DFT results

crystal, case, functional, remark, "O 1s binding energy shift without final-state effects, relative to the O average in the defect-free film [eV]", initial-state O 1s core-level binding energy shift relative to the same atom in the defect-free structure [eV]
amorphous InGaZnO4 (cooled at 270 K/ps), "O atom (bonded to 2 In and 2 Ga; 2.62 Å from the defect) at interstitial H (charge -1; as a hydroxyl; nearest metals Ga at 2.4 Å, In at 2.6 Å, In at 2.6 Å, Zn at 3.0 Å and Ga at 3.2 Å)", r²SCAN, "not checked against measurements; a learned potential made the glass; it may ionize in a larger cell; metals trap two of the electrons, and in HSE06 such forms are almost never as stable as charge +1; includes a lasting rearrangement of the glass; without the cell's charged background, about 0.2 eV higher per unit of positive charge; with the core hole its sign may differ", 0.10, 0.07
amorphous In-Zn-O with In:Zn = 1:1, "O atom (bonded to 2 In and 2 Zn; 3.30 Å from the defect) at an O vacancy holding two H (charge +2; as one H on metal and a hydroxyl; the missing O was bonded to 3 In and 1 Zn; nearest metals Zn at 1.9 Å, In at 2.2 Å, In at 2.2 Å, In at 2.7 Å and Zn at 3.3 Å)", r²SCAN, "not checked against measurements; a learned potential made the glass; the structure isn't a minimum in HSE06; without the cell's charged background, about 0.2 eV higher per unit of positive charge; with the core hole its sign may differ", 0.17, 0.07